DFT results

| compound | space group | system | theory | remark | result |
|---|---|---|---|---|---|
| Zn3GaAlN4 | Cc, no. 9 | neutral N vacancy (VN) (site 1 of 4), 36-atom host supercell, chemical potentials taken from the elemental phases | LDA | doubtful: it includes the strain energy of another functional's geometry | E_f 3.2 eV |
| Ru4Pt3 | I4/mmm | - | GGA-PBEsol | - | lowest optical phonon frequency at Γ (imaginary shown as negative) 67.63 1/cm |